## LuSBr [No. 59]
HSE06 with spin-orbit coupling results
theoretical band-gap energy: 3.70 eV

## TiNb₃ [No. 123]
PBE results
mean atomic volume: 17.9 A^3/atom